BaAgGa3 (I4mm) (+1.6% biaxial strain in the (001) plane) was studied in optB88-vdW, where its volume equals 24.4 A^3/atom.
CsNaCdSe2 (I-4m2) (on the lattice of CsNaCdS2) was studied in r²SCAN-L, where its calculated energy gap equals 1.78 eV.
Experiment gives unstrained InSb (zincblende, F-43m) a band gap of 0.17 eV (300 K). Within TASK, wurtzite indium(III) antimonide (P63mc) ([1-100], [0001] shear strain component = +1.8%) is found to have a calculated Eg^dir of 0.293 eV.
Within BLYP, tetragonal ZnZrSc2 (P4/mmm) (remark: doubtful: it includes the strain energy of another functional's geometry) is found to have a formation energy of -0.21 eV/atom.
Within HSE06, trigonal AlGa2BP4 (P3m1) ((10-10) in-plane biaxial strain of -1.5%) is found to have a min. optical phonon freq. at Γ (imag. as negative) of 69.42 cm⁻¹.
MgCl2 (P63mc) was studied in rev-vdW-DF2 (remark: doubtful: two programs disagree under rev-vdW-DF2), where its lattice contribution to the c-axis thermal conductivity at 300 K equals 0.963 W/(m·K).
Within r2SCAN, tetragonal Ca4AsSeSCl (I-4m2) is found to have a calculated energy gap of 1.77 eV.
Within HSE12s, rhombohedral In4ZnAs4S (R3m) is found to have a calculated energy gap of 0.59 eV.